DFT results

glassy InGaZnO4, Ga atom (with a share of the trapped electrons; neighbours O at 1.89, 1.92, 1.95 and 1.96 Å; nearest metal In at 2.62 Å; 1.95 Å from the defect) at an O vacancy (charge 0; the missing O was bonded to 2 In and 2 Ga; nearest metals In at 1.6 Å, Ga at 2.0 Å, Ga at 2.4 Å, In at 2.6 Å and Zn at 2.9 Å)
functional: HSE06 ΔSCF on r²SCAN geometries
remark: not checked against measurements; a learned potential made the glass
Ga 2p chemical shift in binding energy, referenced to the average of all Ga sites in the defect-free film: -0.22 eV